Calculated properties

| compound | space group | method | result |
|---|---|---|---|
| C₅H₅ClCuN₃O₂ | P2₁/c, No. 14 | r²SCAN+rVV10 | DOS effective mass md* of the conduction band 5.4 m0; Nc at room temperature 3.1e+20 cm^-3; energy offset of the second conduction band from the first 0.00 eV; effective mass of a hole (m*h) 17 m0; hole density-of-states effective mass 11 m0; Nv at room temperature 9.5e+20 cm^-3 |
| BaCa₂F₈ | C2/m, No. 12 | DFT (r2SCAN) | DOS effective mass md* of the conduction band 22 m0; Nc at room temperature 2.5e+21 cm^-3; effective mass of a hole (m*h) 5.7 m0; hole density-of-states effective mass 14 m0; Nv at room temperature 1.3e+21 cm^-3; energy separation ΔE to the next valence band 0.01 eV |
| NaAg₂InF₆ | P2₁/c, No. 14 | DFT (r2SCAN) | DOS effective mass md* of the conduction band 0.50 m0; Nc at room temperature 8.8e+18 cm^-3; energy offset of the second conduction band from the first 2.30 eV; effective mass of a hole (m*h) 15 m0; hole density-of-states effective mass 12 m0; Nv at room temperature 1.1e+21 cm^-3 |
| Mg₂NiI₆ | P3̄1m, No. 162 | r²SCAN+U+rVV10 | DOS effective mass md* of the conduction band 13 m0; Nc at room temperature 1.2e+21 cm^-3; ΔE to next CB (same spin) 0.00 eV; effective mass of a hole (m*h) 1.6 m0; hole density-of-states effective mass 5.7 m0; Nv at room temperature 3.5e+20 cm^-3 |
| C₁₄H₁₇ClN₂O₃ | P1̄, No. 2 | r²SCAN+rVV10 | DOS effective mass md* of the conduction band 5.2 m0; Nc at room temperature 3e+20 cm^-3; energy offset of the second conduction band from the first 0.12 eV; effective mass of a hole (m*h) 8.2 m0; hole density-of-states effective mass 9.6 m0; Nv at room temperature 7.5e+20 cm^-3 |
| RbCaUCl₆ | P3̄1c, No. 163 | r²SCAN+U | DOS effective mass md* of the conduction band 8.5 m0; Nc at room temperature 6.3e+20 cm^-3; ΔE to next CB (same spin) 0.00 eV; ΔE from CBM to opposite-spin CBM 0.52 eV; hole density-of-states effective mass 37 m0; Nv at room temperature 5.6e+21 cm^-3 |
| SnWF₅ | C2/c, No. 15 | r²SCAN+U | DOS effective mass md* of the conduction band 1.1 m0; Nc at room temperature 3e+19 cm^-3; ΔE to next CB (same spin) 0.00 eV; effective mass of a hole (m*h) 6.9 m0; hole density-of-states effective mass 5.7 m0; Nv at room temperature 3.5e+20 cm^-3 |
| Sr₅P₃H | P6₃/mcm, No. 193 | r²SCAN+rVV10 | DOS effective mass md* of the conduction band 2.0 m0; Nc at room temperature 7e+19 cm^-3; energy offset of the second conduction band from the first 0.00 eV; effective mass of a hole (m*h) 0.32 m0; hole density-of-states effective mass 0.33 m0; Nv at room temperature 4.8e+18 cm^-3 |